Calculated properties

r2SCAN+rVV10 shifted to the HSE06 gap gives C₁₈H₂₄F₁₂N₈NiP₂ (space group P-1, triclinic) a long-wavelength refractive index of 1.62, an ion-clamped dielectric constant of 2.64, a refractive index at 589 nm of 1.65, a birefringence Δn at long wavelengths of 0.162, an optical anisotropy Δn (589 nm) of 0.176 and an Abbe number of 33.

DFT-r2SCAN predicts that Ti₅Sn₂C₃ (space group R-3m, rhombohedral) has a ⟨q_Bader⟩(Ti) of 1.56 e, a ⟨q_Bader⟩(Sn) of -0.87 e and a ⟨q_Bader⟩(C) of -2.02 e.